Simulation summary

Q: What does PBEsol+DMFT give for SrNiAl2 in R3m?
A: The max. long-lived d moment (PM state) is 0.042 μB and the largest instantaneous d-electron local moment is 0.931 μB.